First-principles data

TlFeF4 (#127); r²SCAN+U; maximum local magnetic moment 4.04 μ_B; spontaneous magnetization 0.00 T; E(lowest non-FM order) − E(FM) -92 meV per magnetic atom